Calculated properties

LiMgH3 in R3c, ion: Li, by: vacancy, directions: 1
functional: r2SCAN (on a learned potential's structures, which DFT didn't relax again where its forces were small, with any size correction from that potential's own relaxations)
migration barrier for Li by vacancies: 0.81 eV

CrLiGeO$_4$ in #26, ion: Li, by: vacancy, directions: 1
functional: r2SCAN+U (on a learned potential's structures, which DFT didn't relax again where its forces were small, with any size correction from that potential's own relaxations)
migration barrier for Li by vacancies: 0.19 eV

Li$_4$K$_2$O$_3$ in #139, ion: Li, by: vacancy, directions: 1
functional: r2SCAN+rVV10 (on a learned potential's structures, which DFT didn't relax again where its forces were small, with any size correction from that potential's own relaxations)
migration barrier for Li by vacancies: 0.30 eV

Li$_5$O$_2$Cl in #44, ion: Li, by: vacancy, directions: 1
functional: r2SCAN (on a learned potential's structures, which DFT didn't relax again where its forces were small, with any size correction from that potential's own relaxations)
migration barrier for Li by vacancies: 0.11 eV